DFT results

Q: What does DFT (r2SCAN) give for KScO2 in R-3m?
A: The area-weighted mean surface energy from the Wulff construction is 0.64 J m-2, the dominant facet family's share of the equilibrium crystal shape (ECS) area is 92 %, the flatness of the equilibrium crystal shape is 1, the crystal elongation from the Wulff construction is 1.09, the Wadell sphericity of the Wulff polyhedron is 0.83 and the E_form (5 nm NP) is -2.946 eV/atom.